SnCdSe₂, 2D slab, uniaxial strain of +1.5% parallel to the shortest primitive vector | DFT-r2SCAN (remark: doubtful) | EA: 4.1 eV